Li$_2$NbPO$_6$ (space group No. 148) | optPBE-vdW (remark: doubtful) | directionally averaged hole effective mass (harmonic mean): 2.046 m_e
SrCu$_2$O$_2$ (space group No. 141), under uniaxial strain of +0.8% in the [110] direction | PBEsol | energy difference ΔE with respect to the unstrained lattice: 0.168 meV per atom | σ (uniaxial, tension positive): 0.469 GPa
MgCd$_3$Te$_3$S (space group No. 8) | PBEsol | volume: 31.2 Å^3/atom
IrSnTe$_4$ (space group No. 12), under uniaxial strain of +3% in the [001] direction | mBEEF | DOS near E$_F$ (about ±0.2 eV): 0.447 states/eV per atom